Task: estimate the PBEsol+DMFT result for the (001) facet of orthorhombic NiTi$_{2}$O$_{5}$ (space group Cmcm) (4.9 Å thick film).
Answer: largest paramagnetic-state d-shell local moment at long times 1.874 μ_B and max. instantaneous d moment 1.915 μ_B

Task: estimate the PBEsol+DMFT result for Zn$_{Fe}$ in tetragonal Hf$_{2}$FeIr (space group P4/mmm) (1 of 8 replaced).
Answer: largest paramagnetic-state d-shell local moment at long times 1.002 μ_B and max. instantaneous d moment 1.907 μ_B

Q: What does PBEsol+DMFT give for tetragonal BaFe$_{2}$Se$_{4}$ (space group I4/m) (remark: not the ground state)?
A: The largest paramagnetic-state d-shell local moment at long times is 1.203 μ_B, the max. instantaneous d moment is 2.130 μ_B and the mass enhancement m*/m is 2.519.

Q: What does PBEsol+DMFT give for monoclinic Ta$_{3}$Mo (space group C2/m)?
A: The largest paramagnetic-state d-shell local moment at long times is 0.037 μ_B, the max. instantaneous d moment is 1.722 μ_B and the mass enhancement m*/m is 1.020.

Task: estimate the PBEsol+DMFT result for the (100) surface of Ni5Ga2Sb (space group I4/mmm) (3.7 Å film).
Answer: largest paramagnetic-state d-shell local moment at long times 0.136 μ_B, max. instantaneous d moment 0.989 μ_B and mass enhancement m*/m 1.573

Task: estimate the PBEsol+DMFT result for P$_{Se}$ in 1T-vanadium diselenide (space group P$\bar{3}$m1) (1 of 18 replaced).
Answer: largest paramagnetic-state d-shell local moment at long times 0.677 μ_B and max. instantaneous d moment 1.936 μ_B

Task: estimate the PBEsol+DMFT result for the (11$\bar{2}$0) facet of hexagonal CoNi (space group P$\bar{6}$m2) (3.7 Å thick film).
Answer: largest paramagnetic-state d-shell local moment at long times 1.680 μ_B and max. instantaneous d moment 1.898 μ_B

Task: estimate the PBEsol+DMFT result for the (11-20) surface of Ru2CoCu (space group P-6m2) (3.9 Å film).
Answer: largest paramagnetic-state d-shell local moment at long times 1.359 μ_B, max. instantaneous d moment 1.825 μ_B and mass enhancement m*/m 2.434

Task: estimate the PBEsol+DMFT result for rhombohedral HfZrVS$_{6}$ (space group R3).
Answer: largest paramagnetic-state d-shell local moment at long times 1.048 μ_B, max. instantaneous d moment 1.897 μ_B and mass enhancement m*/m 1.953

Q: What does PBEsol+DMFT give for Ni$_{Al}$ in orthorhombic silver aluminate (1 of 8 replaced)?
A: The largest paramagnetic-state d-shell local moment at long times is 2.748 μ_B and the max. instantaneous d moment is 2.787 μ_B.

Q: What does PBEsol+DMFT give for a neutral O vacancy (site 3 of 8) in NbTi3O8 (space group Cm) (36-atom cell)?
A: The largest paramagnetic-state d-shell local moment at long times is 0.185 μ_B and the max. instantaneous d moment is 1.425 μ_B.

Q: What does PBEsol+DMFT give for B11 TiAg (space group P4/nmm)?
A: The largest paramagnetic-state d-shell local moment at long times is 0.054 μ_B and the max. instantaneous d moment is 1.672 μ_B.